Computed values

- InGaZnO4 in P2/m, N on O's site next to Si on Ga's site, Ga and Zn ordered in rows, charge 0, on the O site with 2 Ga at 1.90 Å and 2 Zn at 1.99 to 2.34 Å: r2SCAN meta-GGA (remark: such values missed their lab check, which had only other elements) ΔE<sub>B</sub>(Ga 2p) w.r.t. perfect bulk (initial-state approx., 1 atom, 2.5 Å from defect center) -0.19 eV, ΔE<sub>B</sub>(Zn 2p) w.r.t. perfect bulk (initial-state approx., 1 atom, 2.5 Å from defect center) -0.05 eV, ΔE<sub>B</sub>(Zn 2p) w.r.t. perfect bulk (initial-state approx., 1 atom, 2.6 Å from defect center) -0.42 eV, ΔE<sub>B</sub>(Zn 2p) w.r.t. perfect bulk (initial-state approx., 1 atom, 3.4 Å from defect center) 0.17 eV, ΔE<sub>B</sub>(Ga 2p) w.r.t. perfect bulk (initial-state approx., 1 atom, 4.0 Å from defect center) 0.28 eV
- zinc-blende GaAs in F-43m, O on As's site next to Si on Ga's site, charge 0: r2SCAN meta-GGA (remark: such values missed their lab check, which had only other elements; one k-point can split like atoms by about 0.3 eV) ΔE<sub>B</sub>(Ga 2p) w.r.t. perfect bulk (initial-state approx., 1 atom, 2.4 Å from defect center) 0.45 eV, ΔE<sub>B</sub>(Ga 2p) relative to the perfect crystal (initial state, mean of 2 atoms 2.9 Å from the defect centre) 0.25 eV, ΔE<sub>B</sub>(Ga 2p) relative to the perfect crystal (initial state, mean of 2 atoms 4.0 Å from the defect centre) 0.00 eV, ΔE<sub>B</sub>(Ga 2p) w.r.t. perfect bulk (initial-state approx., 1 atom, 4.2 Å from defect center) 0.09 eV, ΔE<sub>B</sub>(Ga 2p) w.r.t. perfect bulk (initial-state approx., 1 atom, 5.3 Å from defect center) 0.25 eV, ΔE<sub>B</sub>(Ga 2p) w.r.t. perfect bulk (initial-state approx., 1 atom, 5.9 Å from defect center) -0.22 eV
- wurtzite gallium nitride in #186, native gallium interstitial, charge state +3: r2SCAN meta-GGA (remark: such values missed their lab check, which had only other elements) ΔE<sub>B</sub>(Ga 2p) w.r.t. perfect bulk (initial-state approx., 1 atom, 0.0 Å from defect center) 3.13 eV, ΔE<sub>B</sub>(Ga 2p) relative to the perfect crystal (initial state, mean of 3 atoms 2.4 Å from the defect centre) 1.97 eV, ΔE<sub>B</sub>(Ga 2p) relative to the perfect crystal (initial state, mean of 3 atoms 2.6 Å from the defect centre) 1.65 eV
- beta-Ga2O3 in C2/m, vacancy of Ga next to interstitial H, charge -2, on the Ga site with 4 O at 1.84 to 1.87 Å, the Ga site with 4 O at 1.84 to 1.87 Å and the Ga site with 4 O at 1.84 to 1.87 Å: r2SCAN meta-GGA (remark: such values missed their lab check, which had only other elements) ΔE<sub>B</sub>(Ga 2p) w.r.t. perfect bulk (initial-state approx., 1 atom, 1.0 Å from defect center) -0.75 eV, ΔE<sub>B</sub>(Ga 2p) w.r.t. perfect bulk (initial-state approx., 1 atom, 2.3 Å from defect center) -1.11 eV, ΔE<sub>B</sub>(Ga 2p) w.r.t. perfect bulk (initial-state approx., 1 atom, 5.6 Å from defect center) -0.36 eV
- CuAu-type InGaAs<sub>2</sub>, silicon incorporated on the gallium sublattice, alternating In and Ga (001) planes (real alloy largely random), charge state +1: r2SCAN meta-GGA (remark: such values missed their lab check, which had only other elements; one k-point can split like atoms by about 0.3 eV) ΔE<sub>B</sub>(Ga 2p) relative to the perfect crystal (initial state, mean of 4 atoms 4.1 Å from the defect centre) 0.30 eV, ΔE<sub>B</sub>(In 3d) relative to the perfect crystal (initial state, mean of 7 atoms 4.2 Å from the defect centre) 0.27 eV
- zinc-blende gallium phosphide in #216, chlorine incorporated on the phosphorus sublattice, charge state +2: r2SCAN meta-GGA (remark: such values missed their lab check, which had only other elements) ΔE<sub>B</sub>(Ga 2p) relative to the perfect crystal (initial state, mean of 4 atoms 2.7 Å from the defect centre) 1.30 eV, ΔE<sub>B</sub>(P 2p) relative to the perfect crystal (initial state, mean of 11 atoms 3.9 Å from the defect centre) 0.66 eV